HSE06 ΔSCF gives a Si atom (bonded to 1 H at 1.49 Å, 1 O at 1.63 Å and 2 Si at 2.29 to 2.31 Å; bonded to the added H; 2.3 Å into the Si from the interface) at an O vacancy with added H (charge -1; 1.1 Å into the Si from the interface) in a stack of SiO₂/Si(001) (model 2) (remark: atoms' shifts narrowly missed their lab check; one small model of the interface; the passivant doesn't stay bonded at the defect; the frozen core made Si's shifts 12% too large in test molecules) a Si 2p binding energy minus its mean over interior atoms of the silicon without the defect of 0.21 eV.

r2SCAN+rVV10 gives the reaction AlHMe2 → AlMe2* + H* (dissociative adsorption) on bare Ir(111) surface (1.02 nm² cell) (remark: not checked against measurements; other bonds change too) a reaction energy relative to the separated reactants of -3.90 eV.

scalar-relativistic Hartree-Fock predicts that an isolated pair of neutral Ca and Kr atoms (lowest electronic state found, relative to the separate atoms) (remark: not checked against measurements) has an interatomic potential energy U(r) at r = 1.2 Å of 72.97 eV, an interatomic potential energy U(r) at r = 1.3 Å of 53.18 eV, an interatomic potential energy U(r) at r = 1.4 Å of 38.67 eV, an interatomic potential energy U(r) at r = 1.5 Å of 28.29 eV, an interatomic potential energy U(r) at r = 1.6 Å of 20.72 eV and an interatomic potential energy U(r) at r = 1.8 Å of 11.08 eV.

rev-vdW-DF2 gives cleavage of nitrogen from surface-bound HCN, with CH and N both staying adsorbed, on RuAl(100) terminated by aluminum (remark: not checked against measurements) a reaction energy with each species adsorbed separately of 0.37 eV.

rev-vdW-DF2//r2SCAN+rVV10 predicts that the reaction H* + H* → H2(g) (recombinative desorption) at the two atoms of one dimer (Ge-H and Ge-H) on otherwise adsorbate-free Ge(001)-2×1 at +1.5% in-plane strain (2.64 nm² cell) (remark: not checked against measurements) has a net reaction energy to the desorbed, separated products of 0.83 eV, an E_rxn, adsorbed final state, no desorption of 0.78 eV and a desorption energy E_des (gaseous product) of 0.05 eV.

HSE06 hybrid DFT predicts that a tin–carbon defect pair (Sn_Si–Cᵢ) in diamond cubic silicon (Fd3̄m, no. 227) (charge +1, spin 1/2, about Cs symmetry, nucleus: Sn with 4 Si at 2.55 to 2.70 Å, part of the defect, 3.88 Å from the atom with the most spin) (remark: sensitive to the k-mesh; the isotropic part lacks core polarization) has a principal ¹¹⁹Sn hyperfine coupling constant of smallest magnitude of 6.49 MHz, an intermediate-magnitude principal value of the ¹¹⁹Sn hyperfine tensor of 10.1 MHz and a tin-119 hyperfine tensor eigenvalue with the largest absolute value of 11.5 MHz.

harmonic transition-state theory on RPBE//rev-vdW-DF2 gives the loss of one H atom from adsorbed CH₃CHCH₂ to the Al/Ni-terminated NiAl(110) surface, leaving CH₂CHCH₂* and H* (remark: the reactant is unbound in this method, so this means little) a log10(kf/s⁻¹) at 200 °C of 2.5, a log10(kf/s⁻¹) at 300 °C of 4.4 and a log10(kf/s⁻¹) at 400 °C of 5.7.

r2SCAN on r2SCAN+rVV10 geometries gives one NO molecule in methylated silica glass (SiCOH) with three Si atoms for every two methyl groups (simulation cell Si₂₇C₁₈O₄₅H₅₄) (at one cell's lowest site, centred 2.84 Å from the nearest atom of the undisturbed glass, closest contact N to H 2.65 Å) (remark: not checked against measurements; the glass is a bond-switching model; the search can miss sites where the gas takes an electron or reacts) an E(host + dissolved gas) − E(host) − E(free gas) of -0.12 eV.